First-principles data

| formula | system | functional | remark | result |
|---|---|---|---|---|
| Hf-for-Ta substitution in amorphous Ru50Ta50 | mean over sites | RPBE on r2SCAN geometries | the same calculation in r2SCAN missed its lab check; a learned potential made the glass; only 2 sites gave a value; sites were chosen for an easy hop of the host's atom | difference in vacancy-mediated diffusion activation energy from Ta self-diffusion, taken as barrier difference less vacancy binding energy -0.44 eV |
| InGaZnO4 (amorphous) | O atom (bonded to 2 In and 1 Zn; to 2 In and 2 Zn without the defect; 3.07 Å from the defect) at an O vacancy (charge 0; the missing O was bonded to 1 In, 1 Ga and 2 Zn; nearest metals Ga at 1.7 Å, Zn at 1.8 Å, Zn at 2.3 Å, In at 2.4 Å and Zn at 3.2 Å) | HSE06 on r2SCAN geometries | such values missed their lab check; a learned potential made the glass | ¹⁷O C_Q 4.99 MHz |
| amorphous In-Ga-Zn oxide (In:Ga:Zn = 3:1:2) | O atom (neighbours Ga at 1.83 Å (which has 4 O), Zn at 1.86 Å (4 O), In at 2.08 Å (5 O); 3.05 Å from the defect) at an O vacancy holding one H (charge +1; as H on metal; the missing O was bonded to 2 In, 1 Ga and 1 Zn; nearest metals In at 2.0 Å, In at 2.2 Å, Ga at 2.3 Å, Zn at 2.9 Å and Ga at 3.3 Å) | DFT (r2SCAN) | such values missed their lab check; a learned potential made the glass | ¹⁷O C_Q 5.28 MHz; asymmetry η_Q of the quadrupole coupling tensor 0.26 |
| sublimation 1/2 Zn2(C7H16NO)2(Et)2(s) → ZnC9H21NO(g) (C7H16NO has SMILES CN(C)CCC(C)(C)[O-]) | molecular crystal, space group P21/c, 2 formula units per primitive cell | r2SCAN-D4//rev-vdW-DF2 | the same calculation in rev-vdW-DF2 missed its lab check on differences between like compounds | static energy of sublimation ΔE_sub, phonons and molecular vibrations excluded 149.7 kJ mol⁻¹; molar sublimation enthalpy Δ_subH_m(298 K) 145.7 kJ mol⁻¹ |
| substitutional F on the O site in amorphous In-Zn-O (In:Zn = 1:2) | mean over sites, Fermi level at the conduction band minimum, against ½F2 and ½O2 | DD-PBE0 | a learned potential made the glass; not checked against measurements; the sites that gave a value needn't be typical; some sites trap no further electrons; some of its traps are shallow in r2SCAN, and may ionise in a larger cell | ΔE_f (charge -1) 0.36 eV |
| Al(CH3)3 adsorbed on Al/Sc-terminated Al3Sc(111) precovered with 2.5 acac per nm² | 2.03 nm² cell, acac: acetylacetonate | optB88-vdW//rev-vdW-DF2 | the same calculation in rev-vdW-DF2 missed its lab check on clean surfaces; the layer rearranges into a higher form than its reference, and a lower one may exist; the clean surface's cell may differ in width | adsorption energy difference from the bare surface (positive if weaker) 0.14 eV |
| SiO2 on Si0.75Ge0.25(110) with the in-plane lattice parameter of the Si0.75Ge0.25 fixed to that of Si | Si dangling bond (backed by three Si, a centre of the Pb family) near the interface, 1.0 Å into the Si0.75Ge0.25 from interface 1 | hybrid DFT (HSE06) | one site in one model; this method failed its lab check on Si and SiC | spacing of the (q/q−1) and (q+1/q) charge transition levels, U_eff = ε(q/q−1) − ε(q+1/q), at q = 0 0.80 eV |
| magnesium-doped wurtzite ZnO (50% of cation sites) with dopants filling consecutive basal planes in turn | stress-free, Zn24Mg24O48 cell | DFT (r2SCAN) | not checked against measurements | longitudinal acoustic velocity along c (open circuit) 7.09 km s⁻¹ |